First-principles data

According to rev-vdW-DF2, SnPbS2 [#11] ((4+4) SL) has a mean bond length at the Sn site for 3-fold coordination of 2.693 angstrom and a mean bond length at the Pb site for 3-fold coordination of 2.861 angstrom.